With r²SCAN with a full core hole, we obtain for an O atom (of a hydroxyl; neighbours In at 2.29 Å (which has 6 O), In at 2.40 Å (6 O), In at 2.44 Å (6 O); H at 0.981 Å; 0.98 Å from the defect) at interstitial H (charge +1; as a hydroxyl; nearest metals In at 2.5 Å, In at 2.7 Å, In at 2.9 Å, In at 3.2 Å and In at 3.3 Å) in amorphous In-Ga oxide (In:Ga = 3:1) (remark: such values missed their lab check; a learned potential made the glass) an E_onset(with defect) − E_onset(without defect) for the same atom's O K-edge absorption of 1.82 eV and a shift of the intensity-weighted mean energy of the O K-edge absorption vs. the same atom with the defect absent of 1.25 eV.

Calculations on interstitial O near the interface of amorphous HfO2 on amorphous InGa3Zn2O8 (0.1 Å into the amorphous HfO2 from interface 2, bonded to 1 Hf + 2 O at charge +2, bonded to 2 Hf + 1 In at charge -2) with HISS (remark: one site in one model; not converged with the cell's size; the same calculation in HSE06 missed its lab check) yield a defect effective U parameter centered on charge state -1 of -1.01 eV.

With r²SCAN+rVV10, we obtain for an isolated slab with 8 metal-atom layers built from bulk P42/nmc Hf0.5Zr0.5O2 in the (100) orientation (indexed on a 3.6 × 3.6 × 5.2 Å cell, Hf and Zr in alternate planes, with 4 H2O taken up on each face per 37 Å² cell) (remark: not checked against measurements; the bare film is only metastable; it may have no barrier to the lower form; some molecules are loosely bound and turn easily; sensitive to the arrangement of H; only metastable) a ΔIP vs. bare film (bulk VBM reference, mean of both surfaces) of 0.14 eV.

With optB88-vdW//rev-vdW-DF2, we obtain for the reaction Ir(C2H4)2(acac)* + H* → Ir(C2H4)2* + Hacac* on Ir(211) precovered with 5.5 H per nm² (1.82 nm² cell, Hacac: acetylacetone (enol), acac: acetylacetonate) (remark: the same calculation in rev-vdW-DF2 missed its lab check on clean surfaces' barriers; the barrier may be too low, as DFT didn't follow the whole path; DFT didn't follow the whole path) an activation barrier with respect to the separately adsorbed reactants of 0.83 eV.

Calculations on an O atom (bonded to 1 In, 1 Ga and 2 Zn at 1.94 to 2.22 Å) in a-InGaZnO (In:Ga:Zn = 1:4:1) (defect-free, quenched sample 5) with r2SCAN (remark: such values missed their lab check; a learned potential made the glass; the sign means little, as η is near 1) yield a NQCC C_Q for ¹⁷O of 2.46 MHz and a quadrupolar asymmetry of 0.96.

With r²SCAN+rVV10//rev-vdW-DF2, we obtain for the reaction IrCl3* + H* → IrCl2* + HCl* on Si-terminated IrSi(011) (axes b < a < c) precovered with 12.7 H per nm² (1.57 nm² cell) (remark: the same calculation in rev-vdW-DF2 missed its lab check on clean surfaces' barriers; it may split as it lands; the layer rearranges into a higher form than its reference, and a lower one may exist; a lower path may have been missed) an activation barrier with respect to the separately adsorbed reactants of 1.28 eV.

Calculations on an O atom (bonded to 2 Ga and 1 Zn at 1.85 to 1.94 Å) in amorphous In-Ga-Zn oxide (In:Ga:Zn = 1:3:2) (defect-free, quenched sample 6) with HSE06 on r²SCAN geometries (remark: such values missed their lab check; a learned potential made the glass; the sign means little, as η is near 1) yield a NQCC C_Q for ¹⁷O of 6.01 MHz.

With TASK, we obtain for a Si vacancy with 2 extra H atoms near the SiO2/strained-Si0.75Ge0.25(001) interface, strained to Si (0.9 Å into the Si0.75Ge0.25 from interface 1) (remark: one site in one model; shallow levels aren't counted; includes a wider rearrangement of the stack) a lowest-energy charge state over the entire Si0.75Ge0.25 bandgap of 0.00 e.

Calculations on a Ga atom (neighbours O at 1.89, 1.92, 1.96 and 2.01 Å; H at 1.67 Å; nearest metal In at 3.13 Å; 1.67 Å from the defect) at interstitial H (charge -1; as H on metal; nearest metals Ga at 1.7 Å, In at 1.9 Å, Ga at 2.8 Å, Ga at 3.0 Å and Ga at 3.0 Å) in amorphous In-Ga-Zn oxide (In:Ga:Zn = 2:3:1) with r2SCAN (remark: not checked against measurements; a learned potential made the glass; usually not the lowest form at this charge; without the cell's charged background, about 0.2 eV higher per unit of positive charge; with the core hole its sign may differ) yield an initial-state Ga 1s binding energy relative to the average for gallium in the defect-free film of 0.28 eV and an initial-state Ga 1s core-level binding energy shift relative to the same atom in the defect-free structure of -0.12 eV.

With ωB97M-V/SMD//B3LYP-D4 with no outer waters, we obtain for [Hf(C2H4NO2)2(OH)4]²⁻ in aqueous solution (pentagonal bipyramidal, singlet, ligand bound by 2 amine N and 1 carboxyl O; ligand, in any protonation state: glycinate) an IAO partial charge of Hf of 1.61 e, a mean intrinsic atomic orbital charge per glycinate ligand of -0.66 e, an IAO charge per coordinated OH group (avg.) of -0.57 e and a maximum hydrogen IAO charge of 0.376 e.

With r²SCAN+rVV10, we obtain for the band of the O-H stretch of OH bonded to two Zn (one mode per cell) at the reacting site before the step O-H* + MoO2Cl2 → O-MoO2Cl* + HCl on a-InGaZnO4 surface at a coverage of 6.9 OH/nm² (1.2 nm² cell) (remark: such values missed their lab check in r2SCAN+rVV10; one small patch, and a learned potential made the glass) a vibrational frequency in the harmonic approximation of 3762 cm-1, a Morse-corrected vibrational frequency of 3573 cm-1 and a vibrational wavenumber in the harmonic approximation with hydrogen exchanged for deuterium of 2739 cm-1.

With LAK on r²SCAN geometries, we obtain for a Zn atom (bonded to 4 O; 3.20 Å from the defect) at interstitial H (charge -1; as a hydroxyl; nearest metals Zn at 2.2 Å, Ga at 2.2 Å, In at 2.7 Å, Zn at 2.8 Å and Ga at 3.1 Å) in a-InGaZnO (In:Ga:Zn = 1:2:1) (remark: such values missed their lab check; a learned potential made the glass; metals trap two of the electrons, and in HSE06 such forms are almost never as stable as charge +1) a zinc-67 quadrupolar coupling C_Q of 24.5 MHz.

With harmonic transition-state theory on RPBE//rev-vdW-DF2, we obtain for the reaction cyclo[C(CHCH2)CHCHCHCH]* → cyclo[C(CCH2)CHCHCHCH]* + H* on Ru/Si-terminated CsCl-type RuSi(110) precovered with 14.4 Si per nm² (0.97 nm² cell) (remark: the surface itself rearranges; the layer rearranges into a higher form than its reference, and a lower one may exist; the barrier may be too high, as the path starts above the reactants' lowest state) a base-10 logarithm of the forward reaction rate constant in s⁻¹ at 200 °C of -4.2, a base-10 logarithm of the forward reaction rate constant in s⁻¹ at 300 °C of -1.0 and a base-10 logarithm of the forward reaction rate constant in s⁻¹ at 400 °C of 1.2.

Calculations on a defect pair of S on the O site and an O vacancy (S_O–V_O) in monoclinic HfO2 (on the O site with 3 Hf neighbours at a mean 2.08 Å and the O site with 3 Hf neighbours at a mean 2.08 Å, net spin 0 μB at charge 0 and 1 μB at charge -1, in a metastable form at charge 0) with DD-r²SCAN (remark: one charge is never the lowest (negative U); from an extrapolated curve; such values missed their lab check) yield a structural relaxation energy of the q = -1 state from the atomic positions of the q = 0 state of 0.85 eV and a HR factor, q = -1, starting at the q = 0 geometry of 27.

With HSE06 (partly with r²SCAN force constants) + T-matrix, we obtain for Fe on the Ga site (Fe_Ga) in beta-Ga2O3 in C2/m (octahedral Ga site, charge +1, 2 unpaired electrons) (remark: not checked against measurements; the defect's scattering is probably a little low; a charged defect's resonance can depend on the cell's size; leaves out scattering by the defect's spin or reorientation; the change in the bonds probably reaches beyond the atoms calculated) a lowest resonance frequency of phonon scattering from scattering phase shifts, sharp and broad resonances alike of 5.0 THz.

Calculations on a surface Zn atom (bonded to 3 O, and to Cl of the adsorbate; 0.2 Å below the adsorbate-free surface's top heavy atom) beside the adsorbed product of the step Si2Cl6 → SiCl3* + SiCl3* (SiCl3 = trichlorosilyl) on pristine wurtzite ZnO(10-10) (coverage 0.75 per nm²) with HSE06 ΔSCF on r²SCAN+rVV10 geometries (remark: its lab check passed, but had no case like this; the product may have lower forms) yield a Zn 2p3/2 core-level shift with respect to the substrate line of 0.87 eV.